First-principles data

Calculations on dissociative electron attachment to gas-phase CaI yielding I⁻ and Ca with CCSD(T)//ωB97X-D3(BJ) (remark: not checked against measurements) yield a thermochemical onset at 0 K of -0.27 eV. Calculations on the gas-phase dissociative electron attachment e⁻ + SnH3(NEt2) → SnH2(NEt2) + H⁻ with r²SCAN-D4//ωB97X-D3(BJ) (remark: not checked against measurements) yield a thermochemical onset at 0 K of 2.13 eV. With CCSD(T)//ωB97X-D3(BJ), we obtain for the electron-induced heterolytic cleavage MgCl(NH<sub>2</sub>) → Mg(NH<sub>2</sub>)⁺ + Cl⁻ in the gas phase (remark: not checked against measurements) a thermochemical onset at 0 K of 8.41 eV. With B2GP-PLYP-D3(BJ)//ωB97X-D3(BJ), we obtain for the gas-phase dissociative ionization e⁻ + CrO2Me2 → CrO2Me + CH3⁺ + 2 e⁻ (remark: not checked against measurements; the double hybrid and the other functionals disagree; spin-contaminated) a thermochemical onset at 0 K of 14.27 eV. Calculations on the gas-phase ion-pair formation e⁻ + AsHBr2 → AsBr2⁺ + H⁻ + e⁻ with CCSD(T)//ωB97X-D3(BJ) (remark: not checked against measurements) yield a thermochemical onset at 0 K of 10.42 eV. Calculations on the gas-phase dissociative ionization e⁻ + SiCl2(OMe2) → SiCl2 + Me2O⁺ + 2 e⁻ with B2GP-PLYP-D3(BJ)//ωB97X-D3(BJ) (remark: not checked against measurements) yield a thermochemical onset at 0 K of 10.51 eV. With CCSD(T)//ωB97X-D3(BJ), we obtain for the gas-phase dissociative electron attachment e⁻ + ZrMeF3 → ZrMeF2⁻ + F (remark: not checked against measurements) a thermochemical onset at 0 K of 5.95 eV. With ωB97M-V//ωB97X-D3(BJ), we obtain for the gas-phase dissociative electron attachment e⁻ + SiI(OMe)3 → SiI(OMe)2 + OCH3⁻ (remark: not checked against measurements) a thermochemical onset at 0 K of 3.66 eV.